DFT results

With r2SCAN+U+rVV10, we obtain for RbTl<sub>2</sub>TiBr<sub>6</sub> in P-1 an occupied Ti 3d band center relative to the valence band maximum of -2.22 eV, a n(Br 4p) per atom summed over filled states of 5.5 and an occupied Br 4p band center relative to the valence band maximum of -2.41 eV.
With r2SCAN+rVV10, we obtain for Cs<sub>2</sub>NpTe<sub>3</sub> in Cmcm an occupied Te 5s band center relative to the valence band maximum of -10.17 eV, a n(Te 5p) per atom summed over filled states of 4.6 and an occupied Te 5p band center relative to the valence band maximum of -1.63 eV.